First-principles data

V₂Mn₃Ga intermetallic in P3̄m1, (202̄1) facet
functional: r2SCAN
work function: 3.73 eV

scandium iridium tin boride (Sc₂Ir₅SnB₂) in P4/mbm, (1 1 1) facet
functional: r2SCAN
work function: 3.99 eV

Co2ZrGe in Fm-3m, (110) surface
functional: r2SCAN
work function: 3.96 eV

La₂Be₂GeSi in Imm2, (1 1 0) facet
functional: r2SCAN
work function: 3.20 eV

hafnium copper silicide (HfCuSi) in Pnma, (1 1 2) facet
functional: r2SCAN
work function: 4.32 eV

Mn₃Co intermetallic in P4₂/mnm, (0 0 1) facet
functional: r2SCAN
work function: 3.63 eV

Ti₄MnInGaAl in Pmmm, (1 0 0) facet
functional: r2SCAN
work function: 4.43 eV

potassium cobalt sulfide (KCo₂S₂) in I4/mmm, (0 0 1) facet
functional: r2SCAN
work function: 1.14 eV